DFT results

Crystal  Symmetry  Case  Theory  Result
FeCo2Ni  I-4m2  (100) surface, 3.5 Å film  WC  density of states within about 0.2 eV of the Fermi level 1.294 states/eV per atom; spin polarisation near the Fermi level -69.78 %; largest spin moment on one atom 3.015 μB
Co2FeAl(110) surface  Fm-3m  6.0 Å film  PBE  density of states within about 0.2 eV of the Fermi level 0.809 states/eV per atom; spin polarisation near the Fermi level -37.67 %; largest spin moment on one atom 2.720 μB
CrB-type calcium monosilicide(001) surface  Cmcm  7.7 Å film  PBE+D3(BJ)  density of states within about 0.2 eV of the Fermi level 0.465 states/eV per atom
gold(001) surface  Fm-3m  10.3 Å film  PBE  density of states within about 0.2 eV of the Fermi level 0.272 states/eV per atom
ordered In0.5Ga0.5Bi  -  slab cut parallel to the (001) plane, about 15 Å thick, with As for the outermost Bi  LDA  density of states within about 0.2 eV of the Fermi level 0.382 states/eV per atom
ε-Cu3Sn(100) surface  Pmmn  4.3 Å film  r2SCAN  density of states within about 0.2 eV of the Fermi level 0.488 states/eV per atom
cobalt disilicide  -  slab cut parallel to the (111) plane, about 12 Å thick  r2SCAN  density of states within about 0.2 eV of the Fermi level 0.508 states/eV per atom
ordered TiSi0.5Ge0.5(010) surface  P-6m2  7.0 Å film  PBE  density of states within about 0.2 eV of the Fermi level 1.059 states/eV per atom